With r2SCAN+rVV10, we obtain for RbHfSe₂ [P3̄m1, no. 164] a magnetic moment of 0.0 μB/atom.
Calculations on O$_6$SbScZn$_2$ [R3] with r2SCANh yield a magnetic moment of 0.0 μB/atom.
Calculations on Ge$_2$PtSr$_2$ [Immm] with r²SCAN yield a magnetic moment of 0.0 μB/atom.
Calculations on SrLaO2Br [Cmcm] with r²SCAN yield a magnetic moment of 0.0 μB/atom.
Calculations on FO$_2$W [I4/mcm] with PBE0 yield a magnetic moment of 0.0 μB/atom.
With r2SCAN+rVV10, we obtain for Bi$_3$Te [Pmm2] a magnetic moment of 0.0 μB/atom.
With r²SCAN, we obtain for η-Hf3N2 [R-3m] a magnetic moment of 0.0 μB/atom.
With HSE, we obtain for ordered ZnTe$_{0.75}$Se$_{0.25}$ [R3m] a magnetic moment of 0.0 μB/atom.
With r²SCAN, we obtain for Pd4P [Pm] a magnetic moment of 0.0 μB/atom.
Calculations on AuCrSe$_2$ [R3m] with r²SCAN yield a magnetic moment of 0.0 μB/atom.
With r²SCAN, we obtain for Bi$_2$K$_4$Zn [C222$_1$] a magnetic moment of 0.0 μB/atom.
Calculations on pyrochlore holmium titanate with r²SCAN (remark: 4f moments left out) yield a magnetic moment of 0.0 μB/atom.
Calculations on CrN$_5$Ti$_4$ [I4/mmm] with r²SCAN yield a magnetic moment of 0.2 μB/atom.
In the lab, Ni2FeGa (orthorhombic martensite) shows a saturation moment per atom of 0.792 μB (5 K). Calculations on Ni2FeGa [Fm-3m] with r²SCAN yield a magnetic moment of 0.9 μB/atom.
Calculations on Hf$_2$Te [C2/m] with r2SCAN+rVV10 yield a magnetic moment of 0.0 μB/atom.
Calculations on TiSnO4 [Cmm2] with r²SCAN yield a magnetic moment of 0.0 μB/atom.
Calculations on ordered SrSe$_{0.75}$S$_{0.25}$ [R$\bar{3}$m] with r²SCAN yield a magnetic moment of 0.0 μB/atom.
With r²SCAN, we obtain for Ba8In8O19 [Cm] a magnetic moment of 0.0 μB/atom.
With r2SCAN+rVV10, we obtain for Na$_2$S$_5$Si$_2$ [Cmcm] a magnetic moment of 0.0 μB/atom.
With r²SCAN, we obtain for Ag$_2$Mg [Cmcm] a magnetic moment of 0.0 μB/atom.
With vdW-DF3-opt2, we obtain for AgCdCs$_2$ [R3m] a magnetic moment of 0.0 μB/atom.
With r²SCAN, we obtain for Cu$_2$Pt$_5$Sn [Pbam] a magnetic moment of 0.0 μB/atom.
Calculations on CaCu5-type lanthanum pentanickel with r²SCAN yield a magnetic moment of 0.3 μB/atom.
With r²SCAN, we obtain for Ca$_2$Ni$_3$O$_8$ [C2/m] a magnetic moment of 0.0 μB/atom.